Relaxed structures from a DFT study of these cases:
- an O vacancy with 2 N in place of 2 O beside it near the interface of orthorhombic Hf0.5Zr0.5O2(100) on amorphous Al2O3
- an O vacancy near the interface of orthorhombic Hf0.5Zr0.5O2(100) on amorphous Al2O3

They can include metastable forms and reference structures, such as a clean host or a free molecule. Learned potentials proposed many of the starting structures, and made any amorphous part.

A periodic cell (Al54Hf25N2O178Zr25, charge +5, net moment 1 μB), relaxed in r2SCAN:
284
Lattice="11.3069 0 0 0.0483 11.343 0 0 0 24.4208" pbc="T T T"
O 6.215 1.564 0.111
O 7.11 3.964 0.086
O 3.621 8.185 0.082
O 4.496 10.758 0.077
O 1.415 3.417 0.186
O 4.685 4.475 0.234
O 8.644 6.14 0.232
O 7.442 8.767 0.16
O 8.921 2.158 0.436
O 10.071 10.13 0.363
O 1.814 10.998 0.532
O 11.147 6.491 0.561
Zr 6.434 11.042 0.912
Zr 4.136 6.388 1.043
Zr 1.907 1.649 1.143
Zr 8.851 4.259 1.173
Zr 11.09 8.393 1.22
Hf 5.533 3.015 1.45
Hf 1.074 5.067 1.426
Hf 3.245 9.726 1.438
Hf 9.863 0.635 1.532
Hf 7.525 7.234 1.51
O 3.787 1.801 1.822
O 8.173 10.948 1.983
O 10.644 4.034 2.091
O 1.537 8.598 2.074
O 5.908 6.195 2.253
O 9.442 7.925 2.426
O 0.399 1.138 2.505
O 2.795 5.634 2.534
O 5.078 10.199 2.467
O 7.296 3.403 2.581
O 6.064 1.196 2.712
O 3.854 7.991 2.719
O 1.628 3.384 2.789
O 8.35 5.671 2.811
O 10.595 10.249 2.819
O 0.377 6.368 3.146
O 7.094 8.543 3.138
O 2.637 10.931 3.12
O 9.374 1.763 3.211
O 4.869 3.924 3.224
Zr 4.338 0.636 3.689
Zr 8.804 9.671 3.678
Zr 11.132 2.894 3.766
Zr 6.571 5.119 3.844
Zr 2.104 7.418 3.767
Hf 9.864 6.378 4.049
Hf 7.533 1.837 4.056
Hf 3.063 4.082 4.093
Hf 5.308 8.652 4.061
Hf 0.799 10.899 4.06
O 3.157 2.014 4.638
O 7.699 11.11 4.645
O 9.982 4.342 4.675
O 5.427 6.612 4.715
O 0.939 8.86 4.664
O 0.135 1.271 5.137
O 2.402 5.814 5.146
O 9.199 8.098 5.103
O 4.669 10.383 5.129
O 6.916 3.528 5.215
O 5.777 1.299 5.386
O 1.279 3.553 5.403
O 8.064 5.839 5.382
O 3.523 8.118 5.376
O 10.324 10.377 5.388
O 8.83 2.029 5.827
O 11.103 6.571 5.831
O 6.587 8.844 5.832
O 2.061 11.076 5.835
O 4.321 4.276 5.86
Zr 10.991 8.636 6.343
Zr 1.945 1.784 6.356
Zr 8.726 4.09 6.363
Zr 4.224 6.351 6.369
Zr 6.488 10.892 6.355
Hf 9.963 0.619 6.661
Hf 5.486 2.867 6.732
Hf 0.94 5.148 6.677
Hf 7.749 7.424 6.68
Hf 3.243 9.694 6.696
O 3.763 1.731 7.324
O 10.551 4.014 7.307
O 6.077 6.258 7.274
O 8.312 10.819 7.309
O 1.51 8.572 7.351
O 2.699 5.661 7.737
O 0.421 1.129 7.752
O 7.267 3.384 7.818
O 9.512 7.944 7.779
O 5.023 10.185 7.814
O 1.575 3.377 8.039
O 8.444 5.668 7.987
O 3.901 7.925 7.987
O 10.683 10.166 7.983
O 6.115 1.139 8.079
O 9.38 1.735 8.487
O 4.894 4.018 8.485
O 0.356 6.305 8.492
O 7.171 8.514 8.496
O 2.656 10.825 8.459
Zr 2.103 7.388 8.947
Zr 4.329 0.578 9.017
Zr 11.038 2.907 9.003
Zr 6.641 5.138 8.964
Zr 8.878 9.703 8.976
Hf 3.053 4.046 9.248
Hf 0.766 10.974 9.229
Hf 9.846 6.375 9.318
Hf 5.357 8.597 9.332
Hf 7.588 1.849 9.398
O 5.434 6.535 9.847
O 3.285 2.078 9.961
O 9.968 4.353 9.989
O 7.724 11.131 9.972
O 1.219 8.98 10.183
O 2.415 5.734 10.28
O 0.123 1.306 10.365
O 9.265 8.102 10.448
O 6.896 3.563 10.452
O 4.675 10.305 10.536
O 8.051 5.849 10.591
O 3.572 8 10.589
O 10.314 10.436 10.554
O 1.293 3.592 10.732
O 5.802 1.265 10.8
O 2.077 11.244 10.925
O 6.668 8.819 11.112
O 8.866 2.028 11.156
O 4.29 4.218 11.198
O 11.172 6.649 11.19
Zr 1.892 1.782 11.496
Zr 4.171 6.206 11.47
Zr 10.973 8.763 11.633
Hf 2.855 9.592 11.59
Zr 6.606 10.77 11.621
Zr 8.682 4.109 11.679
Hf 0.952 5.211 11.934
Hf 7.874 7.359 11.946
Hf 5.418 2.813 12
Hf 10.085 0.665 12.124
O 5.836 6.677 12.481
O 10.572 4.203 12.642
O 3.592 1.907 12.827
O 2.56 6.181 12.811
O 8.429 10.749 12.769
O 0.477 1.651 12.944
O 1.505 8.528 12.85
O 7.099 3.174 12.999
O 11.133 10.351 13.011
O 9.586 8.052 13.13
O 8.224 5.656 13.163
N 4.291 8.855 13.226
O 5.595 0.2 13.379
O 2.78 10.678 13.474
O 9.521 1.98 13.804
O 7.259 8.409 13.798
Al 11.049 2.994 13.898
O 1.511 3.891 13.951
Al 5.904 7.425 14.043
N 4.118 8.13 14.142
Al 8.69 9.517 14.107
Al 3.87 0.455 14.221
Al 2.978 2.943 14.201
Al 2.016 7.204 14.218
Al 1.232 9.996 14.15
O 4.448 3.847 14.253
Al 8.003 2.593 14.363
O 0.335 6.39 14.509
Al 10.165 7.357 14.751
Al 7.78 5.542 14.873
Al 6.4 0.073 14.978
O 6.006 6.016 15.048
O 2.689 1.524 15.157
O 1.689 8.569 15.318
O 10.066 9.047 15.342
O 7.095 1.595 15.406
O 8.256 3.965 15.44
Al 4.435 5.158 15.369
O 2.762 5.886 15.388
O 7.746 10.335 15.395
O 10.966 3.748 15.549
Al 1.013 4.976 15.48
O 0.703 11.022 15.522
O 4.851 0.095 15.737
O 8.886 6.625 15.695
Al 1.859 0.646 16.539
Al 11.018 9.987 16.549
Al 9.58 3.75 16.66
O 2.854 10.381 16.834
Al 2.227 8.797 17.026
Al 7.408 1.886 17.132
O 4.383 4.94 17.106
Al 8.196 10.162 17.098
O 9.162 2.151 17.286
O 1.173 5.203 17.272
Al 4.32 11.159 17.434
O 6.838 6.241 17.52
O 9.793 10.817 17.458
Al 8.687 6.756 17.638
O 7.891 8.513 17.586
O 7.222 0.213 17.737
O 0.569 1.229 17.694
O 6.496 3.17 17.707
Al 2.866 5.744 17.672
O 5.273 9.386 17.668
O 3.05 1.2 17.82
O 9.546 5.052 17.78
O 3.038 7.478 17.821
O 0.678 9.207 17.808
Al 6.247 7.924 17.87
Al 5.935 4.743 17.974
O 10.31 7.284 18.126
Al 10.214 1.049 18.319
Al 11.233 5.775 18.498
O 5.001 0.047 19.086
Al 1.758 1.255 19.103
Al 11.277 8.339 19.248
O 1.038 6.927 19.432
Al 7.007 0.108 19.492
O 3.139 5.496 19.453
O 5.564 7.689 19.512
Al 5.015 9.461 19.496
O 10.258 2.19 19.74
O 1.694 2.971 19.731
O 5.848 4.901 19.719
O 8.16 6.636 19.806
O 8.873 0.227 19.916
Al 2.739 7.317 19.87
O 3.29 9.144 19.902
O 0.517 11.225 19.937
O 10.805 4.827 19.985
O 9.826 8.892 20.204
O 6.835 1.644 20.294
O 4.458 2.829 20.334
O 8.108 3.72 20.313
Al 3.094 3.951 20.299
O 6.551 10.019 20.333
O 2.755 0.567 20.437
Al 4.438 1.071 20.432
Al 9.084 5.129 20.376
Al 6.421 6.416 20.352
Al 0.116 3.26 20.456
Al 8.656 2.017 20.602
Al 6.267 3.36 20.575
Al 2.044 10.286 20.712
Al 10.293 10.597 20.668
O 0.876 8.921 20.916
Al 8.946 7.708 21.271
O 3.002 7.206 21.778
O 5.011 0.283 21.93
O 9.216 6.008 21.874
O 2.55 4.328 21.98
O 0.257 2.782 22.146
O 6.317 6.252 22.077
O 7.722 8.681 22.088
Al 6.34 10.285 22.078
O 6.267 3.478 22.343
O 8.789 2.094 22.367
Al 0.287 8.164 22.405
O 2.76 10.155 22.394
O 10.335 10.617 22.404
O 0.456 6.4 22.468
O 5.273 8.901 22.503
Al 2.113 5.927 22.668
Al 3.567 8.605 22.779
Al 1.831 3.004 22.944
O 9.892 8.075 22.949
Al 3.667 0.16 23.105
Al 6.534 7.786 23.121
O 7.457 10.905 23.337
O 2.763 1.617 23.399
Al 10.221 2.49 23.417
Al 6.042 4.955 23.428
Al 10.11 6.031 23.448
Al 8.842 9.623 23.423
Al 7.38 2.452 23.472
O 0.841 8.978 23.83
Al 0.272 10.723 23.81
O 10.081 4.23 23.851
O 11.162 1.136 24.259
O 2.407 5.854 24.391
O 5.946 6.672 24.357

A periodic cell (Al54Hf25N2O178Zr25, charge +6), relaxed in r2SCAN:
284
Lattice="11.3069 0 0 0.0483 11.343 0 0 0 24.4208" pbc="T T T"
O 6.226 1.55 0.108
O 7.119 3.949 0.083
O 3.637 8.173 0.078
O 4.513 10.746 0.08
O 1.409 3.405 0.185
O 4.697 4.464 0.243
O 8.651 6.13 0.218
O 7.44 8.765 0.159
O 10.085 10.118 0.346
O 8.938 2.144 0.428
O 1.831 10.982 0.527
O 11.153 6.475 0.551
Zr 6.457 11.025 0.91
Zr 4.152 6.377 1.043
Zr 1.927 1.64 1.134
Zr 8.869 4.247 1.158
Zr 11.112 8.381 1.203
Hf 5.553 3 1.449
Hf 1.087 5.058 1.423
Hf 3.266 9.711 1.435
Hf 9.886 0.622 1.516
Hf 7.542 7.225 1.502
O 3.806 1.789 1.827
O 8.199 10.935 1.976
O 10.657 4.021 2.091
O 1.565 8.57 2.054
O 5.925 6.194 2.264
O 9.466 7.913 2.412
O 0.421 1.125 2.494
O 2.818 5.615 2.533
O 5.104 10.182 2.466
O 7.322 3.388 2.579
O 6.09 1.183 2.709
O 3.881 7.972 2.715
O 1.651 3.367 2.787
O 8.373 5.657 2.804
O 10.629 10.233 2.792
O 0.401 6.349 3.135
O 7.125 8.532 3.133
O 2.665 10.916 3.116
O 9.401 1.743 3.208
O 4.899 3.911 3.228
Zr 4.367 0.621 3.68
Zr 8.837 9.659 3.655
Zr 11.156 2.876 3.756
Zr 6.603 5.102 3.837
Zr 2.128 7.399 3.751
Hf 9.891 6.359 4.034
Hf 5.34 8.633 4.05
Hf 0.826 10.885 4.038
Hf 7.562 1.824 4.051
Hf 3.091 4.059 4.087
O 0.954 8.847 4.626
O 7.723 11.096 4.631
O 3.2 1.995 4.651
O 10.019 4.329 4.684
O 5.486 6.598 4.746
O 0.176 1.251 5.13
O 2.438 5.793 5.135
O 9.228 8.079 5.085
O 4.71 10.366 5.125
O 6.952 3.514 5.221
O 5.804 1.29 5.391
O 1.314 3.521 5.401
O 8.085 5.819 5.387
O 3.554 8.104 5.353
O 10.345 10.365 5.356
O 8.861 2.012 5.828
O 11.141 6.553 5.811
O 6.623 8.831 5.831
O 2.107 11.055 5.832
O 4.364 4.259 5.866
Zr 11.019 8.623 6.3
Zr 6.536 10.877 6.335
Zr 1.981 1.756 6.354
Zr 8.764 4.068 6.362
Zr 4.24 6.336 6.356
Hf 10.017 0.603 6.643
Hf 5.528 2.859 6.732
Hf 0.967 5.117 6.656
Hf 7.781 7.408 6.666
Hf 3.304 9.679 6.671
O 10.591 3.966 7.322
O 1.567 8.566 7.262
O 8.352 10.809 7.292
O 3.804 1.722 7.371
O 6.079 6.292 7.36
O 0.467 1.09 7.742
O 2.73 5.617 7.717
O 9.547 7.93 7.748
O 7.294 3.386 7.834
O 5.077 10.167 7.825
O 10.72 10.164 7.939
O 1.628 3.325 8.046
O 8.477 5.641 7.973
O 3.962 7.889 7.956
O 6.17 1.125 8.07
O 0.392 6.245 8.441
O 9.426 1.709 8.486
O 4.928 4.025 8.518
O 7.217 8.5 8.501
O 2.725 10.801 8.484
Zr 2.097 7.396 8.862
Zr 8.938 9.709 8.943
Zr 4.404 0.547 8.998
Zr 11.098 2.845 8.999
Zr 6.66 5.156 8.978
Hf 0.835 10.86 9.213
Hf 3.083 4.006 9.259
Hf 9.903 6.367 9.267
Hf 5.408 8.547 9.316
Hf 7.634 1.834 9.381
O 0.969 8.839 9.916
O 10.105 4.345 10.041
O 7.776 11.115 9.958
O 3.411 2.039 10.06
O 5.523 6.559 10.11
O 2.409 5.716 10.239
O 0.251 1.205 10.34
O 6.928 3.557 10.436
O 9.359 8.124 10.386
O 8.143 5.855 10.523
O 3.419 8.043 10.453
O 4.803 10.237 10.585
O 10.323 10.453 10.567
O 1.371 3.483 10.728
O 5.875 1.23 10.81
O 8.944 2.032 11.131
O 6.754 8.766 11.112
O 2.137 10.977 11.059
O 11.119 6.624 11.18
O 4.332 4.304 11.263
Zr 1.953 1.617 11.479
Zr 3.948 6.288 11.47
Zr 8.673 4.096 11.628
Zr 11.1 8.779 11.573
Zr 6.704 10.755 11.62
Hf 0.808 5.093 11.839
Hf 8.086 7.423 11.838
Hf 3.236 9.517 11.832
Hf 5.399 2.811 11.95
Hf 10.136 0.643 12.126
O 10.489 4.192 12.716
O 2.318 6.062 12.758
O 4.455 7.869 12.813
O 1.598 8.518 12.787
O 8.486 10.757 12.782
O 0.518 1.676 12.92
O 3.634 1.847 12.873
O 7.088 3.112 12.951
O 7.974 5.704 13.019
O 11.215 10.355 13.002
O 9.656 8.061 13.111
O 5.594 0.031 13.406
O 7.279 8.386 13.602
O 2.965 10.507 13.651
O 9.537 1.936 13.825
Al 11.045 2.965 13.94
Al 5.754 7.736 13.923
O 1.473 3.847 14.047
Al 1.868 7.161 14.134
Al 8.69 9.504 14.086
Al 1.28 9.989 14.148
Al 2.963 2.929 14.214
Al 3.91 0.462 14.284
Al 8.008 2.595 14.329
O 4.405 3.874 14.263
O 0.25 6.38 14.558
O 5.852 6.184 14.741
Al 7.637 5.631 14.762
Al 10.134 7.381 14.772
Al 6.405 0.051 14.999
O 2.684 1.502 15.17
N 4.889 8.864 15.197
O 8.171 4.044 15.336
Al 4.362 5.26 15.286
O 2.735 6.006 15.292
O 1.651 8.547 15.27
O 10.035 9.072 15.337
O 7.129 1.567 15.37
O 7.683 10.235 15.385
Al 0.96 4.965 15.483
O 0.725 11.02 15.511
O 10.891 3.759 15.565
O 8.775 6.674 15.609
O 4.88 0.176 15.816
N 4.076 8.645 15.907
Al 10.996 10.022 16.529
Al 1.832 0.666 16.55
Al 9.467 3.804 16.602
O 2.857 10.385 16.876
O 4.35 5.044 17.038
Al 2.189 8.781 17.011
Al 7.35 1.894 17.107
Al 8.177 10.167 17.093
O 9.094 2.205 17.26
O 1.174 5.205 17.255
O 6.779 6.277 17.422
O 9.76 10.865 17.407
Al 4.298 11.23 17.502
O 6.427 3.199 17.608
Al 8.657 6.773 17.579
O 7.892 8.526 17.61
O 7.191 0.219 17.718
O 0.532 1.229 17.691
O 9.48 5.091 17.73
Al 2.841 5.753 17.727
O 3.001 1.205 17.848
O 0.648 9.227 17.783
O 5.29 9.417 17.762
Al 5.89 4.774 17.922
O 2.938 7.486 17.916
Al 6.263 7.943 17.936
O 10.295 7.298 18.046
Al 10.159 1.103 18.27
Al 11.194 5.776 18.461
O 4.995 0.091 19.124
Al 1.702 1.238 19.139
Al 11.245 8.338 19.214
O 0.964 6.904 19.441
Al 6.976 0.12 19.483
O 3.111 5.491 19.481
O 5.558 7.686 19.547
Al 5.003 9.461 19.565
O 10.236 2.19 19.721
O 1.667 2.968 19.731
O 5.842 4.903 19.672
O 8.132 6.636 19.782
O 8.852 0.232 19.889
O 10.759 4.814 19.931
Al 2.662 7.338 19.898
O 3.284 9.156 19.938
O 0.525 11.223 19.948
O 9.815 8.898 20.178
O 6.822 1.663 20.273
O 4.444 2.845 20.346
O 8.087 3.725 20.298
Al 3.064 3.943 20.314
O 6.548 10.034 20.346
Al 0.087 3.267 20.444
Al 9.057 5.136 20.357
Al 6.405 6.399 20.363
O 2.741 0.579 20.462
Al 4.419 1.092 20.474
Al 8.636 2.021 20.59
Al 6.251 3.372 20.567
Al 10.276 10.611 20.647
Al 2.036 10.29 20.73
O 0.885 8.898 20.891
Al 8.939 7.712 21.259
O 2.975 7.204 21.787
O 9.208 6.01 21.852
O 5.009 0.287 21.95
O 2.535 4.316 21.992
O 0.242 2.775 22.13
O 6.304 6.235 22.081
O 7.716 8.672 22.085
Al 6.34 10.288 22.091
O 6.264 3.474 22.338
O 8.781 2.087 22.354
Al 0.291 8.145 22.383
O 2.751 10.155 22.409
O 10.338 10.61 22.383
O 0.449 6.379 22.46
O 5.267 8.896 22.491
Al 2.107 5.914 22.68
Al 3.559 8.6 22.78
Al 1.812 2.988 22.942
O 9.894 8.07 22.924
Al 3.664 0.151 23.123
Al 6.528 7.78 23.119
O 7.47 10.901 23.335
O 2.763 1.613 23.403
Al 10.217 2.473 23.405
Al 6.046 4.943 23.433
Al 10.11 6.019 23.431
Al 8.852 9.616 23.411
Al 7.377 2.442 23.46
O 10.079 4.218 23.834
O 0.848 8.961 23.808
Al 0.285 10.709 23.79
O 11.176 1.121 24.24
O 2.416 5.847 24.397
O 5.96 6.661 24.361

A periodic cell (Al54Hf25N2O178Zr25, charge +5, net moment 1 μB), relaxed in r2SCAN:
284
Lattice="11.3069 0 0 0.0483 11.343 0 0 0 24.4208" pbc="T T T"
O 6.215 1.565 0.11
O 7.109 3.966 0.084
O 3.622 8.187 0.08
O 4.496 10.758 0.074
O 1.412 3.417 0.188
O 4.684 4.476 0.232
O 8.644 6.14 0.228
O 7.444 8.766 0.154
O 8.92 2.159 0.433
O 10.07 10.13 0.357
O 1.814 10.998 0.528
O 11.147 6.491 0.558
Zr 6.434 11.045 0.91
Zr 4.138 6.39 1.04
Zr 1.908 1.649 1.142
Zr 8.852 4.261 1.17
Zr 11.091 8.394 1.216
Hf 5.534 3.018 1.448
Hf 1.075 5.069 1.426
Hf 3.246 9.727 1.436
Hf 9.864 0.635 1.529
Hf 7.527 7.236 1.506
O 3.788 1.805 1.82
O 8.173 10.949 1.978
O 10.644 4.036 2.089
O 1.539 8.6 2.07
O 5.91 6.197 2.249
O 9.443 7.928 2.422
O 0.399 1.141 2.502
O 2.797 5.637 2.534
O 5.079 10.204 2.465
O 7.297 3.406 2.58
O 6.065 1.201 2.711
O 3.857 7.994 2.715
O 1.629 3.387 2.791
O 8.352 5.674 2.809
O 10.596 10.252 2.813
O 0.379 6.372 3.142
O 7.096 8.546 3.133
O 2.638 10.938 3.114
O 9.374 1.764 3.208
O 4.871 3.928 3.223
Zr 4.34 0.642 3.687
Zr 8.805 9.675 3.674
Zr 11.132 2.898 3.766
Zr 6.574 5.123 3.841
Zr 2.106 7.422 3.763
Hf 9.866 6.381 4.046
Hf 7.534 1.842 4.056
Hf 3.065 4.087 4.093
Hf 5.31 8.658 4.057
Hf 0.799 10.905 4.056
O 3.162 2.019 4.639
O 7.697 11.114 4.639
O 9.984 4.346 4.674
O 5.432 6.618 4.712
O 0.938 8.866 4.657
O 0.137 1.276 5.135
O 2.405 5.819 5.144
O 9.2 8.102 5.097
O 4.672 10.389 5.126
O 6.918 3.534 5.215
O 5.779 1.306 5.389
O 1.282 3.556 5.404
O 8.066 5.843 5.381
O 3.523 8.126 5.364
O 10.323 10.383 5.38
O 8.831 2.035 5.824
O 11.107 6.575 5.826
O 6.587 8.849 5.83
O 2.065 11.084 5.826
O 4.323 4.282 5.859
Zr 10.992 8.641 6.335
Zr 1.952 1.79 6.356
Zr 8.727 4.095 6.365
Zr 4.227 6.36 6.363
Zr 6.489 10.898 6.353
Hf 9.967 0.626 6.655
Hf 5.488 2.875 6.737
Hf 0.943 5.152 6.677
Hf 7.749 7.428 6.678
Hf 3.25 9.703 6.688
O 3.764 1.739 7.332
O 10.556 4.017 7.306
O 6.078 6.266 7.274
O 1.514 8.585 7.342
O 8.314 10.828 7.3
O 0.426 1.136 7.748
O 2.704 5.671 7.737
O 7.268 3.39 7.819
O 9.514 7.949 7.771
O 5.027 10.196 7.816
O 1.586 3.385 8.046
O 8.442 5.672 7.986
O 3.912 7.933 7.963
O 10.687 10.173 7.971
O 6.111 1.148 8.086
O 2.66 10.836 8.445
O 9.385 1.739 8.484
O 4.897 4.033 8.487
O 0.357 6.311 8.482
O 7.174 8.522 8.495
Zr 2.111 7.397 8.929
Zr 4.328 0.585 9.024
Zr 11.048 2.907 9
Zr 6.635 5.151 8.969
Zr 8.881 9.713 8.965
Hf 0.769 10.977 9.22
Hf 3.06 4.07 9.263
Hf 9.85 6.379 9.31
Hf 5.359 8.608 9.324
Hf 7.59 1.853 9.396
O 5.439 6.557 9.86
O 3.331 2.108 9.987
O 9.989 4.357 9.992
O 7.724 11.132 9.959
O 1.209 8.99 10.178
O 2.409 5.755 10.283
O 0.136 1.305 10.365
O 6.895 3.57 10.447
O 9.256 8.109 10.437
O 3.548 8.017 10.53
O 10.309 10.446 10.54
O 8.063 5.841 10.59
O 4.674 10.303 10.552
O 1.314 3.582 10.726
O 5.815 1.271 10.818
O 2.107 11.25 10.893
O 8.87 2.033 11.148
O 6.652 8.816 11.133
O 4.292 4.288 11.211
O 11.161 6.652 11.172
Zr 1.914 1.771 11.5
Zr 4.169 6.287 11.5
Zr 10.959 8.77 11.618
Hf 2.842 9.588 11.588
Zr 6.615 10.777 11.621
Zr 8.693 4.107 11.678
Hf 0.949 5.209 11.895
Hf 7.886 7.353 11.94
Hf 5.409 2.856 11.976
Hf 10.096 0.673 12.115
O 5.881 6.623 12.497
O 10.589 4.201 12.634
O 3.616 1.908 12.829
O 2.522 6.191 12.809
O 1.466 8.516 12.843
O 8.438 10.756 12.766
O 0.489 1.658 12.939
O 7.091 3.173 12.993
O 11.135 10.361 12.997
O 9.608 8.044 13.117
O 8.256 5.645 13.171
N 4.136 8.527 13.18
O 5.574 0.09 13.39
O 2.76 10.684 13.436
O 9.526 1.988 13.787
O 7.31 8.382 13.78
Al 11.059 2.995 13.897
O 1.519 3.884 13.98
Al 5.946 7.413 14.043
Al 8.704 9.522 14.097
Al 1.238 9.998 14.136
Al 3.864 0.415 14.223
Al 2.987 2.925 14.21
Al 1.908 7.174 14.198
Al 7.999 2.578 14.348
O 4.442 3.851 14.263
N 4.514 8.65 14.29
O 0.293 6.374 14.545
Al 10.123 7.34 14.749
Al 7.772 5.517 14.872
Al 6.388 0.038 14.986
O 2.678 1.499 15.147
O 5.998 6.011 15.055
O 1.772 8.566 15.277
O 10.072 9.033 15.332
O 7.106 1.562 15.383
O 8.246 3.942 15.44
Al 4.418 5.17 15.365
O 2.767 5.935 15.356
O 7.742 10.306 15.395
Al 1.007 4.955 15.488
O 0.702 11.002 15.519
O 10.957 3.736 15.554
O 8.857 6.613 15.705
O 4.849 0.132 15.757
Al 1.852 0.64 16.539
Al 11.013 9.976 16.546
Al 9.569 3.734 16.661
O 2.85 10.388 16.848
Al 2.249 8.789 17.004
Al 7.397 1.874 17.112
O 4.362 4.937 17.102
Al 8.188 10.148 17.1
O 9.15 2.137 17.288
O 1.185 5.195 17.27
Al 4.313 11.173 17.44
O 6.82 6.233 17.526
O 9.788 10.8 17.457
Al 8.672 6.745 17.65
O 7.882 8.501 17.593
O 7.215 0.204 17.729
O 0.558 1.22 17.69
O 6.482 3.159 17.683
Al 2.865 5.746 17.697
O 5.27 9.39 17.673
O 3.04 1.212 17.82
O 9.544 5.039 17.779
O 3.048 7.478 17.828
O 0.684 9.177 17.779
Al 6.232 7.919 17.866
Al 5.92 4.731 17.965
O 10.303 7.273 18.124
Al 10.203 1.036 18.323
Al 11.229 5.767 18.491
O 4.997 0.054 19.088
Al 1.749 1.256 19.099
Al 11.279 8.331 19.234
O 1.04 6.918 19.421
Al 6.999 0.11 19.484
O 3.142 5.498 19.468
O 5.561 7.687 19.514
Al 5.015 9.461 19.496
O 10.259 2.187 19.74
O 1.692 2.972 19.73
O 5.845 4.89 19.712
O 8.159 6.628 19.798
O 8.875 0.226 19.902
Al 2.735 7.324 19.878
O 3.292 9.146 19.907
O 0.512 11.212 19.926
O 10.804 4.825 19.983
O 9.829 8.886 20.196
O 6.837 1.644 20.291
O 4.455 2.827 20.339
O 8.107 3.718 20.311
Al 3.092 3.949 20.305
Al 6.418 6.408 20.343
O 6.549 10.023 20.331
O 2.744 0.568 20.436
Al 4.427 1.07 20.434
Al 9.084 5.126 20.374
Al 0.114 3.259 20.456
Al 8.656 2.015 20.598
Al 6.265 3.356 20.576
Al 2.041 10.283 20.708
Al 10.289 10.591 20.66
O 0.881 8.909 20.907
Al 8.945 7.706 21.265
O 3 7.207 21.781
O 5.005 0.284 21.929
O 9.214 6.007 21.869
O 2.548 4.327 21.984
O 0.255 2.781 22.145
O 6.316 6.249 22.07
O 7.722 8.679 22.081
Al 6.336 10.288 22.076
O 6.268 3.476 22.343
O 8.789 2.092 22.364
Al 0.287 8.162 22.399
O 2.755 10.156 22.393
O 10.336 10.614 22.396
O 0.455 6.397 22.465
O 5.272 8.902 22.5
Al 2.112 5.926 22.67
Al 3.566 8.607 22.778
Al 1.828 3.004 22.946
O 9.891 8.073 22.943
Al 3.662 0.159 23.105
Al 6.533 7.785 23.112
O 7.455 10.905 23.333
O 2.761 1.618 23.399
Al 10.22 2.489 23.415
Al 6.042 4.956 23.425
Al 10.11 6.031 23.444
Al 8.84 9.62 23.419
Al 7.381 2.452 23.471
O 10.08 4.23 23.847
O 0.84 8.977 23.825
Al 0.271 10.722 23.804
O 11.161 1.135 24.255
O 2.407 5.855 24.392
O 5.946 6.672 24.35
